At the r2SCAN level, Ca$_4$IrZn (C2/c) (remark: doubtful: it includes the strain energy of another functional's geometry) shows a formation energy of -0.3 eV per atom.
According to PBEsol, Fe4PdPtB4 (P4/m) has a formation energy of -0.2 eV per atom.
At the LDA level, Si$_4$CSnGe$_2$ (Cm) (remark: doubtful: it includes the strain energy of another functional's geometry) shows a formation energy of 0.3 eV per atom.
At the PET-OMat-S (machine-learned potential) level, SrCaPtLi (Cm) shows a formation energy of -0.5 eV per atom.
At the r2SCAN+D3(BJ) level, silicon dioxide (P2$_1$/c) (remark: doubtful: it includes the strain energy of another functional's geometry) shows a formation energy of -3.0 eV per atom. When SiO2 (phase not stated) is measured, the formation enthalpy is -908.3 kJ/mol (298 K).
According to r2SCAN, MgFe4Sn6 (I-42m) has a formation energy of 0.1 eV per atom.
At the r2SCAN level, Al$_3$PAsSb (C222$_1$) shows a formation energy of -0.5 eV per atom.
At the N12 level, Zr$_2$PtPd (Pmn2$_1$) shows a formation energy of -0.8 eV per atom.
According to SCAN+rVV10, MgSnO$_2$ (Pmm2) has a formation energy of -2.0 eV per atom.
At the LDA level, Mg3PtAl3Ge2 (P-62m) (remark: doubtful: it includes the strain energy of another functional's geometry) shows a formation energy of -0.5 eV per atom.
According to r2SCAN, V$_4$W$_5$ (I4/mmm) has a formation energy of -0.1 eV per atom.
According to SevenNet-l3i5 (machine-learned potential), La2AuCu (Pmn21) has a formation energy of -0.5 eV per atom.
According to SevenNet-0 (machine-learned potential), Sc3P2 (Pnma) has a formation energy of -1.3 eV per atom.
At the HSE06 level, Zr$_2$AlSi$_2$ (Immm) (remark: doubtful: it includes the strain energy of another functional's geometry) shows a formation energy of -0.8 eV per atom.
According to rev-vdW-DF2, AuAsS (Pca21) has a formation energy of -0.1 eV per atom.
According to HSE06, BaHfAsPO$_8$ (Cm) has a formation energy of -2.7 eV per atom.
According to PET-OMat-S (machine-learned potential), Y3Ag2Si4 (C2/m) has a formation energy of -0.6 eV per atom.
At the PET-MAD-S 1.6 (machine-learned potential) level, Ti$_2$Pd$_3$ (Cmcm) shows a formation energy of -0.6 eV per atom.
According to r2SCAN+D3(BJ)-ATM, a two-dimensional (2D) nanosheet of ordered Hf$_{0.6}$Ti$_{0.4}$Se$_2$ (C2/m) (1 layer thick) (remark: doubtful: it includes the strain energy of another functional's geometry) has a formation energy of -1.4 eV per atom.
According to LDA, magnesium aluminum oxide spinel (Fd-3m) (remark: doubtful: it includes the strain energy of another functional's geometry) has a formation energy of -3.4 eV per atom. Measurements on it find a formation enthalpy of -3.426 eV/atom (spinel, 298.15 K, equilibrium).
According to HSE06+D3(BJ), a sheet of NbTi2Mo2S10 (Cm) (1 layer) (remark: doubtful: it includes the strain energy of another functional's geometry) has a formation energy of -1.0 eV per atom.
According to HSE06, KRb3Ge2I8 (#38) has a formation energy of -1.1 eV per atom.
At the r2SCAN+rVV10 level, Mo2SSe3 (Pm) shows a formation energy of -0.7 eV per atom.
According to r2SCAN+SOC, ordered HfTe$_{1.5}$Se$_{2.5}$ (Pm) has a formation energy of -0.7 eV per atom.
According to vdW-DF2, Sc$_4$PdNi$_2$Zn (R-3m) (remark: doubtful: it includes the strain energy of another functional's geometry) has a formation energy of -0.6 eV per atom.
According to r2SCAN, Cs$_2$CuAuCl$_2$Br$_4$ (I4/mmm) has a formation energy of -1.3 eV per atom.
At the PBEsol level, V$_7$Sn (I4/mmm) shows a formation energy of 0.0 eV per atom.
According to LDA, Y$_2$C$_3$N$_6$ (R-3c) (remark: doubtful: it includes the strain energy of another functional's geometry) has a formation energy of -1.0 eV per atom.
According to LDA, Ag2Al2S3Te (C2) has a formation energy of -0.7 eV per atom.
According to r2SCAN, SrMoO4 (P21/c) has a formation energy of -2.7 eV per atom. Experimentally, SrMoO4 (tetragonal, I41/a) has a formation enthalpy of -1549.3 kJ/mol (298 K).
According to HSE06, MnCr$_2$O$_8$ (P-3) (remark: doubtful: it includes the strain energy of another functional's geometry) has a formation energy of -1.3 eV per atom.
At the MACE-MPA-0 (machine-learned potential) level, CaMg$_2$Ir (Cmcm) shows a formation energy of -0.4 eV per atom.